Simulation summary

## SrMgSe$_2$ in R$\bar{3}$m
PET-OMat-S (machine-learned potential) results
formation enthalpy: -1.60 eV atom⁻¹

## CsKAgSb in P2$_1$/m
DFT-PBEsol results
formation enthalpy: -0.38 eV atom⁻¹

## LuScAs2O8 in I-4
MACE-MPA-0 (machine-learned potential) results
formation enthalpy: -2.45 eV atom⁻¹

## Mo5RuAgAl in Pmm2
PET-OMat-S (machine-learned potential) results
formation enthalpy: 0.11 eV atom⁻¹

## KScTeSe in P1
PET-OMat-S (machine-learned potential) results
formation enthalpy: -1.42 eV atom⁻¹

## ZrPt$_2$Ag in P4/mmm
DFT-r2SCAN results
formation enthalpy: -0.79 eV atom⁻¹

## GaAlB2N4 in Cm
DFT-r2SCAN results
formation enthalpy: -0.91 eV atom⁻¹

## Zr6CoSe2 in P-62m
DFT-HSE06 results
remark: doubtful: it includes the strain energy of another functional's geometry
formation enthalpy: -0.74 eV atom⁻¹

## SrCa$_2$SSe$_2$ in Immm
DFT-r2SCAN results
formation enthalpy: -2.37 eV atom⁻¹

## CoIr3Sb4S4 in R3
DFT-r2SCAN results
formation enthalpy: -0.53 eV atom⁻¹

## Sn$_3$TeS$_3$Se$_2$ in Cm
TPSS results
remark: doubtful: it includes the strain energy of another functional's geometry
formation enthalpy: -0.32 eV atom⁻¹

## scheelite-type YVO$_4$ in I4$_1$/a
SCAN results
remark: doubtful: it includes the strain energy of another functional's geometry
formation enthalpy: -3.36 eV atom⁻¹

## Cu$_2$ZnGeSeS$_2$Te in Cm
DFT-HSE06 results
remark: doubtful: it includes the strain energy of another functional's geometry
formation enthalpy: -0.44 eV atom⁻¹

## TiHf2B6 in P6/mmm
DFT-HSE06 results
remark: doubtful: it includes the strain energy of another functional's geometry
formation enthalpy: -1.08 eV atom⁻¹

## ordered BiSeI$_{0.25}$Br$_{0.5}$Cl$_{0.25}$ in Cm
rVV10 results
formation enthalpy: -0.67 eV atom⁻¹

## TiNb3Si8 in Cm
DFT-r2SCAN results
formation enthalpy: -0.43 eV atom⁻¹

## LiLa2C3O9F in P-6m2
DFT (LDA) results
formation enthalpy: -2.68 eV atom⁻¹

## LiScSTe in P3m1
mBEEF results
remark: doubtful: the cell isn't fully relaxed
formation enthalpy: -1.61 eV atom⁻¹

## CaPdZnGa$_2$ in I$\bar{4}$m2
DFT-r2SCAN results
formation enthalpy: -0.56 eV atom⁻¹

## MgCdSe2 in R3m
DFT-PBEsol results
formation enthalpy: -0.89 eV atom⁻¹

## La$_3$LuS$_4$ in Cmmm
MS-B86bl results
remark: doubtful: it includes the strain energy of another functional's geometry
formation enthalpy: -2.04 eV atom⁻¹

## Sr3Al2Se6 in I4/mmm
DFT-HSE06 results
remark: doubtful: it includes the strain energy of another functional's geometry
formation enthalpy: -1.54 eV atom⁻¹

## Ti$_2$AlSb$_3$ in P$\bar{4}$m2
DFT-HSE06 results
remark: doubtful: it includes the strain energy of another functional's geometry
formation enthalpy: -0.44 eV atom⁻¹

## YTiInAl in P4mm
DFT-r2SCAN results
remark: not the ground state
formation enthalpy: -0.36 eV atom⁻¹